{"formula": "the gas-phase silylation Al(CH3)2Cl + Si2H6 → Al(SiH3)(CH3)2 + SiH3Cl", "xc": "transition-state theory with Eckart tunneling on CCSD(T)//ωB97X-D3(BJ)", "remark": "not checked against measurements", "log₁₀ of the rate coefficient in cm³ molecule⁻¹ s⁻¹ at 100 °C in the high-pressure limit": -36.7, "log₁₀ of the rate coefficient in cm³ molecule⁻¹ s⁻¹ at 200 °C in the high-pressure limit": -32.0, "log₁₀ of the rate coefficient in cm³ molecule⁻¹ s⁻¹ at 300 °C in the high-pressure limit": -28.9, "log₁₀ of the rate coefficient in cm³ molecule⁻¹ s⁻¹ at 400 °C in the high-pressure limit": -26.7}
{"formula": "monoclinic hafnium(IV) oxide", "case": "Cu interstitial, total magnetic moment 1 μB for q = 0 and 0 μB for q = -1", "xc": "DFT-r2SCAN", "remark": "one charge is never the lowest (negative U); such barriers missed their lab check, and real ones can be far lower", "classical e⁻ capture barrier (CCD curve crossing, q_initial = 0) [eV]": 0.01, "nonradiative electron capture barrier in the Marcus approximation, charge state 0 before capture [eV]": 0.01}
{"formula": "C₂H₅-covered Al/Ir-terminated IrAl(110)", "case": "slab cell with a surface area of 1.02 nm²", "xc": "rev-vdW-DF2", "work function at a coverage of 3.9 per nm² [eV]": 4.53, "mean net charge per adsorbate from Bader analysis, coverage 3.9 per nm² [e]": -0.20, "work function at a coverage of 4.9 per nm² [eV]": 4.39, "mean net charge per adsorbate from Bader analysis, coverage 4.9 per nm² [e]": -0.20, "work function at a coverage of 5.9 per nm² [eV]": 4.36, "mean net charge per adsorbate from Bader analysis, coverage 5.9 per nm² [e]": -0.20}
{"formula": "amorphous Al₂O₃ film surface with an areal OH density of 7.2/nm²", "case": "tricarbonyl(cycloheptatriene)molybdenum adsorbed on a full inhibitor layer of butylphosphonic acid (bound by BuPO3H2 + OH* → PC4H10O3* + H2O; 5.4 per nm²), less one molecule per cell,, in-plane cell area 1.11 nm²", "xc": "transition-state theory on HSE06-D3(BJ)//r2SCAN+rVV10", "remark": "not checked against measurements; one patch of a glass that a learned potential made; the reference layer relaxed to a lower form; the slab has a lower form; with estimated vibrations", "k_B T² d ln k_des/dT for molecular desorption at 250 °C [eV]": 0.64, "log10(k_des/s⁻¹) for molecular desorption at 150 °C": 10.4, "log10(k_des/s⁻¹) for molecular desorption at 250 °C": 11.8, "log10(k_des/s⁻¹) for molecular desorption at 350 °C": 12.8}
{"formula": "gas-phase reaction Hf(CH3O)3Cp + Si(OH)(NH2)3 → Hf(OSi(NH2)3)(CH3O)2Cp + CH3OH", "case": "second reactant: a molecular model of a silanol on nitride; surface modeled: silicon nitride", "xc": "ωB97M-V//ωB97X-D3(BJ)", "remark": "not checked against measurements; the saddle lies below the separated products", "enthalpy of the singlet transition state relative to the separated reactants at 298 K [kJ mol⁻¹]": -35.5}
{"formula": "gas-phase DEA reaction WO₂I + e⁻ → WO₂ + I⁻", "xc": "PBE0-D3(BJ)//ωB97X-D3(BJ)", "remark": "not checked against measurements", "thermochemical threshold at 0 K [eV]": 0.56}
{"formula": "elemental silicon-I", "case": "Al-Co pair (Al_{Si}–Coᵢ), charge 0, spin 1, about C3v symmetry, nucleus: Co with 1 Al at 2.42 Å and 9 Si at 2.47 to 2.77 Å, part of the defect and with the most spin", "xc": "DFT-HSE06", "net spin within the atom's Voronoi cell [electrons]": 1.795, "s-orbital spin population in the atom's PAW sphere [electrons]": 0.008, "integrated p spin density inside the atomic PAW sphere [electrons]": 0.008, "N_d↑ − N_d↓ in the atom's PAW sphere [electrons]": 1.788}
{"formula": "sinoite (disilicon dinitride oxide)", "case": "vacancy-vacancy pair (Va_{O}–Va_{Si}), charge 0, spin 1, about C1 symmetry, nucleus: N with 2 Si at 1.65 to 1.66 Å, 3.04 Å from the atom with the most spin", "xc": "r2SCAN on HSE06 geometries", "remark": "the ground state is unsure; in a test radical the isotropic part was over 25% off the all-electron value", "isotropic part of the nitrogen-14 hyperfine tensor [MHz]": 30.9, "¹⁴N anisotropic hyperfine constant b (A∥ = a + 2b) [MHz]": 5.48}
{"formula": "In-Ga-Zn oxide (amorphous, 1:3:2 metal atomic ratio)", "case": "interstitial H (charge 0; as H on metal; nearest metals In at 2.2 Å, Ga at 2.7 Å, Ga at 2.9 Å, Zn at 3.0 Å and Zn at 3.0 Å)", "xc": "HSE06 on r2SCAN geometries", "remark": "not checked against measurements; a learned potential made the glass; this form is never the stable one in HSE06", "RMS field spread σ_B of the whole In, Ga and H EPR hyperfine pattern about its center of gravity [mT]": 41.0, "rms EPR linewidth ΔB_rms (whole pattern, In, Ga and H hyperfine structure, top-contributing nucleus left out) [mT]": 22.5, "effective fraction of the ~170-atom cell over which the spin is delocalised (participation ratio)": 0.018}
{"formula": "free sheet of graphene", "case": "etch step ClF3(g) → ClF2 (near the surface, with no covalent bond to it) + F (on 1 C), where the ClF2 is held as an anion (ClF3 breaking its Cl-F bond), 1.30 nm² cell", "xc": "rev-vdW-DF2//r2SCAN+rVV10", "remark": "not checked against measurements", "E(product) − E(separated reactants) [eV]": -0.72}
{"formula": "ligand-exchange pathway from ZnCl₂ + SiH₂Cl₂ to ZnHCl + SiHCl₃ in the gas phase", "xc": "transition-state theory with Eckart tunneling on PBE0-D3(BJ)//ωB97X-D3(BJ)", "remark": "not checked against measurements", "log₁₀ of the rate coefficient in cm³ molecule⁻¹ s⁻¹ at 100 °C in the high-pressure limit": -24.6, "log₁₀ of the rate coefficient in cm³ molecule⁻¹ s⁻¹ at 200 °C in the high-pressure limit": -22.3, "log₁₀ of the rate coefficient in cm³ molecule⁻¹ s⁻¹ at 300 °C in the high-pressure limit": -20.8, "log₁₀ of the rate coefficient in cm³ molecule⁻¹ s⁻¹ at 400 °C in the high-pressure limit": -19.8}
{"formula": "3C-SiC:Ga (F-43m, [Ga] = 1.8×10²¹ cm⁻³, 3.7% of Si sites)", "case": "neutral dopants in a periodic supercell, undoped r2SCAN lattice parameters, without SOC", "xc": "HSE06 on r2SCAN geometries", "remark": "this method missed its lab check", "conductivity effective mass of the undoped host with the same number of holes in the rigid-band model [mₑ]": 0.690, "unscreened plasma energy of the undoped host in the rigid-band approximation at the same hole concentration [eV]": 1.89}
{"formula": "yttrium aluminum nitride (YAl₃N₄)", "sg": "Cm", "case": "Fe at the Y position, ordered alloy", "xc": "DD-RSH-CAM", "remark": "less sure for a partly filled d or f shell; this method missed its lab check", "E(+/0) - E_VBM [eV]": 0.80, "E_CBM - E(+/0) [eV]": 3.47, "E(0/−) - E_VBM [eV]": 3.65, "E_CBM - E(0/−) [eV]": 0.62}
{"formula": "gas-phase reaction Al(CH3CH(CH3)O)(CH3)2 + Si(OH)2(OSiH3)2 → Al(OSi(OH)(OSiH3)2)(CH3)2 + CH3CH(CH3)OH", "case": "second reactant: a molecular model of a geminal silanol; surface modeled: silica", "xc": "ωB97X-D3(BJ)", "distance between the newly bonded H and O atoms in the second product [Å]": 0.96, "Mayer bond order of the new H-O bond in the second product": 0.98}
{"formula": "zinc-blende SiGe", "sg": "F-43m", "case": "Ag on Si's site, an ordered alloy, in its lowest form at each charge", "xc": "DFT-HSE06", "remark": "the spin is unsure; not checked against measurements", "ε(+1/0) − E_VBM at ΔV/V = -1.5% (hydrostatic) [eV]": 0.197, "ε(+1/0) − E_VBM at ΔV/V = +1.5% (hydrostatic) [eV]": 0.202, "CTL (+1/0) from the valence band edge at -1% strain, [110] uniaxial loading, most favourable orientation [eV]": 0.185, "CTL (+1/0) from the valence band edge at +1% strain, [110] uniaxial loading, most favourable orientation [eV]": 0.133}
{"formula": "clean Ru(0001) surface", "case": "reaction MoCl5 → MoCl4* + Cl* at a full inhibitor layer of pyridine (bound by pyridine → pyridine*; 2.5 per nm²), less one molecule per cell,, in-plane cell area 1.57 nm²", "xc": "optB88-vdW//r2SCAN+rVV10", "remark": "not checked against measurements", "E_TS relative to the separated reactants [eV]": -5.09, "activation barrier from the adsorbed state [eV]": 0.11, "ΔE‡ shift of the TS level by the inhibitor (inhibited − uninhibited, best site on each) [eV]": -0.13, "adsorbed-product state energy with respect to the isolated reactants [eV]": -5.47}
{"formula": "CaCu5-type LaCu5", "sg": "P6/mmm", "xc": "r2SCAN + SOC", "remark": "not checked against measurements; the phonons aren't converged", "product of bulk resistivity and electron mean free path for current along a, with constant mean free path [×10⁻¹⁶ Ω m²]": 14.0, "ρλ along the c axis at constant λ [×10⁻¹⁶ Ω m²]": 6.79, "directionally averaged resistivity–mean free path product, constant-λ approximation [×10⁻¹⁶ Ω m²]": 10.4}
{"formula": "surface reaction AlCl₂_ads → AlCl_ads + Cl_ads on single-crystal Mo(110)", "xc": "RPBE//rev-vdW-DF2", "remark": "this method puts whole depositions too far uphill", "ΔE_r (each adsorbed species calculated separately) [eV]": -0.83}
{"formula": "In-Ga-Zn oxide (amorphous, 4:2:3 metal atomic ratio)", "case": "O atom (bonded to 1 In, 1 Ga and 2 Zn; 3.91 Å from the defect) at interstitial H (charge -1; as H on metal; nearest metals In at 1.8 Å, In at 2.0 Å, Ga at 2.8 Å, Zn at 3.3 Å and Zn at 3.4 Å)", "xc": "DFT-r2SCAN", "remark": "not checked against measurements; a learned potential made the glass; usually not the lowest form at this charge; includes a lasting rearrangement of the glass; without the cell's charged background, about 0.2 eV higher per unit of positive charge; with the core hole its sign may differ", "initial-state O 1s core-level binding energy shift relative to the O average in the defect-free film [eV]": 0.07, "defect-induced initial-state shift in the O 1s binding energy of the same atom [eV]": 0.02}
{"formula": "amorphous InGaZnO4 of low density (5.53 g/cm³)", "case": "O atom (bonded to 1 In and 2 Ga at 1.84 to 2.26 Å), defect-free, quenched sample 1", "xc": "r2SCAN with semicore states", "remark": "such values missed their lab check; a learned potential made the glass", "¹⁷O C_Q [MHz]": 4.99}
{"formula": "the gas-phase dissociative ionization e⁻ + SiH3(SiMe3) → SiH2(SiMe3) + H⁺ + 2 e⁻", "xc": "PBE0-D3(BJ)//ωB97X-D3(BJ)", "remark": "not checked against measurements", "thermochemical threshold at 0 K [eV]": 17.20}
{"formula": "cubic boron monoarsenide", "sg": "F4̄3m", "case": "F at the As position, 1E20 defects/cm3, defect charge -1 e, 1 unpaired e⁻, F relaxed away from the ideal site, free-carrier scattering not included", "xc": "PBEsol (partly with r2SCAN force constants) + T-matrix and Boltzmann transport", "remark": "the same calculation in r2SCAN missed its lab check on dopants that give free carriers; leaves out scattering by the defect's spin or reorientation", "mode-averaged phonon-defect scattering rate at ν = 1.5 THz [ns⁻¹]": 1.9, "mode-averaged phonon-defect scattering rate at ν = 2 THz [ns⁻¹]": 7.8, "mode-averaged phonon-defect scattering rate at ν = 3 THz [ns⁻¹]": 120, "mode-averaged phonon-defect scattering rate at ν = 4 THz [ns⁻¹]": 110, "mode-averaged phonon-defect scattering rate at ν = 6 THz [ns⁻¹]": 92, "mode-averaged phonon-defect scattering rate at ν = 8 THz [ns⁻¹]": 76}
{"formula": "a-Si₃N₄ surface bearing 4.3 NH₂ groups and 4.3 NH groups per nm²", "case": "reaction Mo(CO)6 → Mo(CO)5* + CO at a full inhibitor layer of benzenethiol (bound by PhSH + NH2* → C6H5S* + NH3; 3.4 per nm²), less one molecule per cell,, in-plane cell area 1.16 nm²", "xc": "optB88-vdW//r2SCAN+rVV10", "remark": "not checked against measurements; its edge-sharing tetrahedra may be unusually reactive; one patch of a glass that a learned potential made; the slab has a lower form", "adsorbed-product state energy with respect to the isolated reactants [eV]": -0.07, "reaction energy from the separated reactants to the separated products [eV]": 0.08}
{"formula": "reaction Ni(CH2CHCH2)* + H* → Ni* + CH3CHCH2* on Ni-terminated δ-Ni2Si(100) (axes b < a < c)", "xc": "harmonic transition-state theory on optB88-vdW//rev-vdW-DF2", "remark": "the same calculation in rev-vdW-DF2 missed its lab check on barriers; the saddle is only one stage's, and another may be higher; DFT didn't follow the whole path", "200 °C forward rate constant per site at unit coverages, log10(k/s⁻¹)": 7.7, "300 °C forward rate constant per site at unit coverages, log10(k/s⁻¹)": 8.6, "400 °C forward rate constant per site at unit coverages, log10(k/s⁻¹)": 9.2, "log10 of the reverse reaction rate per site in s⁻¹ at unit coverages and 300 °C": 5.9}